DFT (r2SCAN) gives Au3Te4V [#215] (remark: without LO-TO splitting) a top optical phonon of 245 cm⁻¹.

HISS predicts that CoNi [#221] has a calculated band gap of 0.00 eV.